DFT results

Within HSE06 ΔSCF on r2SCAN+rVV10 geometries, a surface In atom (bonded to 4 O, and to Cl of the adsorbate; 0.9 Å below the adsorbate-free surface's top heavy atom) beside reacted TaCl5 (split into Cl4Ta (on In and O) and Cl (on In)) on clean (111) facet of bixbyite-structured In2O3 (coverage 0.56 per nm²) (remark: its lab check passed, but had no case like this; its calibration, in a metal, may not carry over; other products may be lower) is found to have an E_B(In 3d5/2) (adsorbate-free surface E_vac = 0, calibrated to one experimental line) of 449.86 eV.